Computed values

r2SCAN meta-GGA run on Fe5Ni7 (space group C2/m) finished: average formation energy E_f for a vacancy set = 1.65 eV
r2SCAN+rVV10 run on Ba5Re3O15I (space group P6_3cm) finished: volume per atom = 17.1 Å^3/atom
r2SCAN+U run on Ba3HoCr4(PO4)8 (space group C2) (remark: 4f moments left out; the magnetic order is undecided) finished: maximum atomic magnetic moment μ_max = 2.29 μ_B, saturation magnetization = 0.17 T, energetic preference for ferromagnetism over the lowest-lying alternative ordering = 0.0 meV per magnetic atom
r2SCAN+rVV10 run on Sr2F5 (space group R-3m) finished: net spin moment = 0.00 Bohr magnetons per atom
r2SCAN meta-GGA run on (010)-oriented double perovskite calcium magnesium tungstate surface finished: ionisation energy = 6.61 eV
HSE06 hybrid DFT run on Bi3ScS6 (space group R-3) finished: computed smallest valence-to-conduction band separation at the same k-point = 2.36 eV, bandgap calculated with spin–orbit coupling (SOC) = 1.78 eV
r2SCAN meta-GGA run on Ag7Cd (space group Fm-3m) finished: ΔH_f = -0.02 eV/atom
r2SCAN meta-GGA run on Ti2Ni3Ge (space group P6_3/mmc) finished: net spin moment = 0.30 Bohr magnetons per atom